Calculated properties

Task: estimate the r2SCAN+rVV10 result for the reaction RuO4 → RuO3* + O* at a full inhibitor layer of 1-octanethiol (bound by OctSH → C8H17S* + ½ H2; 5.7 per nm²) on clean Ru(0001) (in-plane cell area 1.57 nm²) (remark: not checked against measurements; from a constrained structure, not a true saddle; the inhibitors move aside, over an unknown barrier; the top may be a constrained point on the way into the layer).
Answer: E_TS relative to the separated reactants -0.18 eV and inhibitor-induced shift in transition-state energy (inhibited minus uninhibited surface, each at its best site) 5.08 eV